Calculated properties

- reaction Zr(CH3O)(MeCp)2(CH2)* → Zr(CH3O)(MeCp)2* + CH2* on Al-terminated D023-ZrAl3(110): optB88-vdW//rev-vdW-DF2 (remark: the same calculation in rev-vdW-DF2 missed its lab check; no saddle, and the path may rise further) maximum energy along the proposed reaction path, relative to the adsorbed reactant 1.11 eV
- the reaction SiH3N(CH3)2* → SiH2N(CH3)2* + H* on Si-terminated tetragonal MoSi2(112) precovered with 19.4 Mo per nm², 1.24 nm² cell: optB88-vdW//rev-vdW-DF2 (remark: the same calculation in rev-vdW-DF2 missed its lab check on clean surfaces' barriers; the surface itself rearranges; the layer rearranges into a lower form than its reference; an adsorbed state may be short-lived; it may split as it lands; the barrier may be far too high, as the top wasn't joined to the reactant; no saddle, as the path falls straight to the products; further bonds break past the saddle) maximum energy along the proposed reaction path, relative to the adsorbed reactant 0.55 eV